Ba3Ni2Sb4 [No. 12]; r2SCAN+rVV10; elastic constant (C46) 6.2 GPa
WMo3Fe8 [R3m]; r²SCAN; resistivity times mean free path along worst axis 10.7 ×10⁻¹⁶ Ω m²; spin polarisation of current 11 %
C6H4O4N2·2H2O [No. 2]; r2SCAN+rVV10 shifted to the HSE06 gap; onset of direct absorption at 1 per μm 4.03 eV; computed onset above band gap 0.12 eV; onset of direct absorption at 10 per μm 4.54 eV; direct absorption at 589 nm 0.00 per μm; efficiency of an ideal solar cell 0.5 μm thick by direct absorption 0.0 %
Hf2PtAs [P21/m]; r²SCAN; reflectance (450 nm) 43 %; reflectance (550 nm) 42 %; reflectance (633 nm) 42 %; reflectance (650 nm) 42 %
Cs2RbIrBr6 [No. 225]; r2SCAN+rVV10; mean Bader charge (Cs) 0.87 e; mean Bader charge (Rb) 0.82 e; mean Bader charge (Ir) 0.74 e; mean Bader charge (Br) -0.55 e
BaPdAs [No. 187]; r2SCAN+rVV10; reflectance (450 nm) 40 %; reflectance (550 nm) 51 %; reflectance (633 nm) 46 %; reflectance (650 nm) 42 %
C3H10Cl2N2 [P21/c]; r2SCAN+rVV10 shifted to the HSE06 gap; refractive index at 589 nm (at 24° from c) 1.62; refractive index at 589 nm (along b) 1.64; refractive index at 589 nm (at 14° from a) 1.71
Sc(BH4)3 [No. 226]; r²SCAN; distance to the next valence band 0.00 eV